underdense amorphous InGaZnO$_4$ of density 5.24 g/cm³, Ga atom (neighbours O at 1.81, 1.82, 1.88 and 1.90 Å; nearest metal Zn at 3.01 Å; 2.41 Å from the defect) at interstitial H (charge +1; as a hydroxyl; nearest metals Ga at 2.4 Å, Zn at 2.7 Å, Zn at 2.9 Å, Zn at 2.9 Å and Ga at 3.1 Å); HSE06 on r2SCAN geometries (remark: such values missed their lab check; a learned potential made the glass); ⁷¹Ga quadrupole coupling C_Q (eQV_zz/h) -11.4 MHz; electric-field-gradient (EFG) asymmetry η 0.45